rhombohedral Na6CuAgO4 in R-3, No. 148 was studied in PBEsol+U (remark: doubtful: the cell and its end members may not have kept one structure), where its mixing energy relative to Na3CuO2 and Na3AgO2 in the R-3c structure equals 3.319 meV atom⁻¹.